DFT results

Si(100)-(2×1), with one H on each dimer atom, after adsorbing 0.8 HCl per nm² (1.18 nm² cell) was studied in r2SCAN+rVV10 (remark: a rebuilt layer, which a real surface needn't reach), where its mean Bader charge of added Cl bonded to 1 Si equals -0.78 e and its average Cl–Si bond length of added Cl bonded to 1 Si equals 2.084 angstrom.

the gas-phase dissociative electron attachment e⁻ + MoF5(NCO) → MoF4(NCO)⁻ + F was studied in r2SCAN-D4//ωB97X-D3(BJ) (remark: not checked against measurements), where its reaction threshold energy from thermochemistry at 0 K equals 0.87 eV.

Within r2SCAN+rVV10, single In atom on free-standing monolayer 1H-MoS2 with a V_MoS3 vacancy complex (one Mo and three neighbouring S, cut from the upper face) (adsorption minimum, atom coming from beneath the sheet) (remark: this method missed its lab check) is found to have a Δz from the sheet mid-plane (positive upward) of -2.97 angstrom.

polar orthorhombic (Pca21) ZrO2 with Sc on 6.25% of the cation sites and compensating vacancies on 1.56% of the O sites ((001) film at -2% biaxial strain, one quasi-random Zr30Sc2O63 cell, single domain, axis 1 the long one and 3 along the polarization as counted from fluorite) was studied in GGA-PBEsol (remark: not checked against measurements; functionals disagree widely), where its piezoelectric coefficient e33 equals -0.70 C/m².